Simulation summary

NaCuZrS3 in Cmcm was studied in r2SCAN, where its formation energy per atom equals -1.42 eV/atom.

In₃TeSe₃ in R-3, no. 148 was studied in r2SCAN+rVV10, where its formation energy per atom equals -0.50 eV/atom.

antiperovskite Ba₃SnO was studied in r2SCAN, where its formation energy per atom equals -1.62 eV/atom.

Within HSE06, Sc₂TiO₅ in Pnma, no. 62 is found to have a formation energy per atom of -3.50 eV/atom.

Within r2SCAN+rVV10, Sr3Sb2Te2S4 in R-3m is found to have a formation energy per atom of -1.42 eV/atom.

Within r2SCAN, CaMnO₂Cl in C2/m, no. 12 is found to have a formation energy per atom of -2.56 eV/atom.

Within r2SCAN, Mg₃Pd₄Au in Cmmm, no. 65 is found to have a formation energy per atom of -0.66 eV/atom.

CuIn₂AsTe₂ in Cc, no. 9 was studied in HSE06, where its formation energy per atom equals -0.38 eV/atom.

Within r2SCAN, NaNi2O3 in P-3m1 is found to have a formation energy per atom of -1.29 eV/atom.

MgCdZn₂O₄ in I-42m, no. 121 was studied in r2SCAN, where its formation energy per atom equals -1.81 eV/atom.

Within r2SCAN, Ca₃N₂ in R-3c, no. 167 is found to have a formation energy per atom of -0.94 eV/atom. When Ca3N2 (Ia-3) is measured, the formation enthalpy is -105 kcal/mol (298 K).

Within r2SCAN, U3Co2Si7 in Cmmm is found to have a formation energy per atom of -0.51 eV/atom.

NaPdF₃ in P-1, no. 2 was studied in HSE06, where its formation energy per atom equals -2.02 eV/atom.

Ti₂WIn in P4/mmm, no. 123 was studied in r2SCAN, where its formation energy per atom equals -0.22 eV/atom.

Within r2SCAN, Ca₃GeN₃ in R-3, no. 148 is found to have a formation energy per atom of -0.99 eV/atom.

Within r2SCAN, CsY(SeO₃)₂ in Pa-3, no. 205 is found to have a formation energy per atom of -1.93 eV/atom.

LuAuO₂ in R-3m, no. 166 was studied in r2SCAN, where its formation energy per atom equals -2.42 eV/atom.

Al₉Si₂O₁₆(BO₃) in Pmn2₁, no. 31 was studied in r2SCAN0, where its formation energy per atom equals -3.27 eV/atom.

Within r2SCAN, Zr₂Ti₂C₃ in C2/m, no. 12 is found to have a formation energy per atom of -0.93 eV/atom.

Y₄CdGa₃ in Imm2, no. 44 was studied in r2SCAN, where its formation energy per atom equals -0.64 eV/atom.

ordered YSe₀.₈S₀.₂ in I4/mmm, no. 139 was studied in r2SCAN+rVV10, where its formation energy per atom equals -2.09 eV/atom.

Cd₃Ta₆O₁₁ in P-3m1, no. 164 was studied in r2SCAN+rVV10, where its formation energy per atom equals -2.20 eV/atom.

Within r2SCAN, La₂PdCu in Amm2, no. 38 is found to have a formation energy per atom of -0.49 eV/atom.

ZrN in P6₃/mmc, no. 194 was studied in r2SCAN, where its formation energy per atom equals -1.95 eV/atom. Measurements on ZrN (cubic, Fm-3m) find a formation enthalpy of -366 kJ/mol.

Within r2SCAN, Sc₂Rh₃Au₃ in Pmmm, no. 47 is found to have a formation energy per atom of -0.71 eV/atom.

La₂YCo in Pnma, no. 62 was studied in r2SCAN, where its formation energy per atom equals 0.01 eV/atom.

BaCdO₂ in Pnma, no. 62 was studied in r2SCAN, where its formation energy per atom equals -2.06 eV/atom.

Within vdW-DF-cx, BiInS in C2/m is found to have a formation energy per atom of -0.32 eV/atom.

Within HSEsol, orthorhombic InS is found to have a formation energy per atom of -0.64 eV/atom. Experimentally, it has a formation enthalpy of -138.1 kJ/mol (298.15 K).

Y₃InS₆ in R3, no. 146 was studied in r2SCAN, where its formation energy per atom equals -1.95 eV/atom.

Within HSE06, CuMgInTe₃ in Cc, no. 9 is found to have a formation energy per atom of -0.61 eV/atom.

Within r2SCAN, La6Rh2Ag in P-31m is found to have a formation energy per atom of -0.38 eV/atom.